Calculated properties

Task: estimate the LAK ΔSCF on r2SCAN geometries result for a Zn atom (with a share of the trapped electrons; neighbours O at 1.88 Å; H at 1.64 Å; nearest metal In at 2.58 Å; 1.64 Å from the defect) at an O vacancy holding one H (charge -1; as H on metal; the missing O was bonded to 1 Ga and 2 Zn; nearest metals Zn at 1.8 Å, Zn at 2.5 Å, Ga at 2.7 Å, Zn at 3.4 Å and Ga at 3.8 Å) in underdense amorphous InGaZnO<sub>4</sub> of density 5.53 g/cm³ (remark: not checked against measurements; a learned potential made the glass; metals trap two of the electrons, and in HSE06 such forms are almost never as stable as charge +1; without the cell's charged background, about 0.2 eV higher per unit of positive charge).
Answer: XPS chemical shift ΔE<sub>b</sub> of the Zn 2p level relative to its mean in the defect-free film 0.48 eV